Formula & System & Method & Remark & H − H(separated reactants) at 298 K [kJ mol⁻¹] \\
\hline
reactant complex of the gas-phase ligand exchange Ni(acac)2 + AlH(CH3)2 → NiH(acac) + Al(acac)(CH3)2 & triplet; acac: acetylacetonate & r2SCAN-D4//ωB97X-D3(BJ) & not checked against measurements; a ground state's spin is unsure & -123.1 \\
Mo(CH$_3$O)$_2$Cl$_2$···CH$_3$OH precursor complex on the gas-phase protolysis pathway to Mo(CH$_3$O)$_3$Cl + HCl & S = 1 & ωB97M-V//ωB97X-D3(BJ) & not checked against measurements & -93.9 \\